Simulation summary

crystal	system	functional	remark	result
monoclinic P21/c ZrO2 co-doped with Ga (6.25%) and Ta (6.25%) on the cation sublattice	cell and ions relaxed to zero stress, single Zr28Ga2Ta2O64 SQS cell	r²SCAN+rVV10	-	effective coordination number of Ga 5.4; average bond distance of Ga to its bonded neighbors 2.005 angstrom; effective coordination number of Zr 6.6; average bond distance of Zr to its bonded neighbors 2.135 angstrom; effective coordination number of Ta 6.6; average bond distance of Ta to its bonded neighbors 2.040 angstrom
amorphous SiO2 surface with 4.1 OH groups per nm²	band of the Si-O stretch of O bonded to Hf and Si (mixed with the symmetric Hf-O stretch of O bonded to Hf and Si; the higher in wavenumber of 2 such; one mode per cell) at the reacting site after the step O-H* + O-HfCl3* → (O)2HfCl2* + HCl (earlier: HfCl4 binds at O-H and loses Cl as HCl), cell covering 1.5 square nanometres	rev-vdW-DF2	such values missed their lab check in r2SCAN+rVV10; one small patch, and a learned potential made the glass; the product may have lower forms	harm. freq. 1041 1/cm